{"compound": "tetragonal BPSe4", "space_group": "I-4, tetragonal", "method": "r2SCAN+rVV10", "net spin moment [Bohr magnetons per atom]": 0.00}
{"compound": "Ca3AcCu3Si3", "space_group": "P21/m", "method": "DFT-r2SCAN", "net spin moment [Bohr magnetons per atom]": 0.00}
{"compound": "tetragonal BaRhPb intermetallic", "space_group": "P4/nmm, tetragonal", "method": "DFT-PBE", "net spin moment [Bohr magnetons per atom]": 0.00}
{"compound": "cubic titanium tin boride Ti3SnB", "space_group": "Pm-3m, cubic", "method": "r2SCAN+rVV10", "net spin moment [Bohr magnetons per atom]": 0.00}
{"compound": "cubic K8OBr6", "space_group": "Fm-3m, cubic", "method": "DFT-r2SCAN", "net spin moment [Bohr magnetons per atom]": 0.00}
{"compound": "trigonal strontium magnesium tantalum oxide Sr3MgTa2O9", "space_group": "P-3c1, trigonal", "method": "DFT-r2SCAN", "net spin moment [Bohr magnetons per atom]": 0.00}
{"compound": "monoclinic mercury molybdenum oxide HgMoO4", "space_group": "C2/c, monoclinic", "method": "r2SCAN+D4", "net spin moment [Bohr magnetons per atom]": 0.00}
{"compound": "tetragonal ordered CsI0.25Br0.75", "space_group": "P4/mmm, tetragonal", "method": "r2SCAN+rVV10", "net spin moment [Bohr magnetons per atom]": 0.00}